DFT results

Formula & Space group & Functional & Energy above hull [meV/atom] & Cohesive energy [eV/atom] & Density [g/cm³] & Formation energy with spin-orbit coupling [eV/atom] \\
\hline
PbCuScSeS$_{2}$ & Cmcm & DFT (r2SCAN) & 64 & 4.35 & 6.00 & -1.113 \\